First-principles data

Within r2SCAN-D4//ωB97X-D3(BJ), the gas-phase dissociation AlCl3(NHMe2) → AlCl2(NHMe2) + Cl (remark: not checked against measurements) is found to have an energy required to break the bond at T = 0 K of 5.29 eV. the removal of CHF2 from gaseous CHF2CF2CHF2 to leave CHF2CF2 (parent molecule: 1,1,2,2,3,3-hexafluoropropane) was studied in ωB97M-V//ωB97X-D3(BJ) (remark: not checked against measurements), where its energy required to break the bond at T = 0 K equals 3.99 eV. Within r2SCAN-D4//ωB97X-D3(BJ), the gas-phase dissociation Mo(NtBu)Cl2 → Mo(NtBu)Cl + Cl (remark: not checked against measurements) is found to have an energy required to break the bond at T = 0 K of 4.26 eV. the gas-phase dissociation GaH3(OMe2) → GaH3 + Me2O was studied in ωB97M-V//ωB97X-D3(BJ) (remark: not checked against measurements), where its energy required to break the bond at T = 0 K equals 0.63 eV. the gas-phase dissociation SiH2(OMe2) → SiH2 + Me2O was studied in PBE0-D3(BJ)//ωB97X-D3(BJ) (remark: not checked against measurements), where its energy required to break the bond at T = 0 K equals 0.87 eV. Within r2SCAN-D4//ωB97X-D3(BJ), the gas-phase reaction Mn(allyl) → Mn + allyl (remark: not checked against measurements) is found to have an energy required to break the bond at T = 0 K of 1.54 eV. the dissociation of FeCl3 into FeCl2 and Cl in the gas phase was studied in CCSD(T)//ωB97X-D3(BJ) (remark: not checked against measurements), where its energy required to break the bond at T = 0 K equals 2.44 eV. the removal of OH from gaseous CuF(OH) to leave CuF was studied in r2SCAN-D4//ωB97X-D3(BJ) (remark: not checked against measurements; the double hybrid and the other functionals disagree), where its energy required to break the bond at T = 0 K equals 3.32 eV. Within ωB97M-V//ωB97X-D3(BJ), the dissociation of NClBr into NCl and Br in the gas phase (remark: not checked against measurements) is found to have an energy required to break the bond at T = 0 K of 1.36 eV. Within PBE0-D3(BJ)//ωB97X-D3(BJ), the dissociation of PtOBr into PtO and Br in the gas phase (remark: not checked against measurements; a ground state's spin is unsure) is found to have an energy required to break the bond at T = 0 K of 2.89 eV. Within r2SCAN-D4//ωB97X-D3(BJ), the gas-phase dissociation AlH(NMe2) → AlH + NMe2 (remark: not checked against measurements) is found to have an energy required to break the bond at T = 0 K of 2.62 eV. the gas-phase dissociation Mo(CO)(CNMe) → Mo(CO) + CNMe (CNMe: methyl isocyanide) was studied in CCSD(T)//ωB97X-D3(BJ) (remark: not checked against measurements; some of this molecule's thresholds have a large triples correction; a ground state's spin is unsure), where its energy required to break the bond at T = 0 K equals 1.79 eV.